First-principles data

SiO2/Si(001) under 1.5% biaxial compressive strain, Si atom (bonded to 3 Si at 2.34 to 2.40 Å; 3.5 Å from the defect's centre; 7.6 Å into the Si from the interface) at a Si vacancy (charge -1; spin moment 1 μB; 7.7 Å into the Si from the interface) in a stack | PBEsol ΔSCF on HSE06 geometries (remark: atoms' shifts narrowly missed their lab check; one small model of the interface; the frozen core made Si's shifts 12% too large in test molecules) | final-state contribution to the Si 2p core-level shift relative to the same atom without the defect -0.20 eV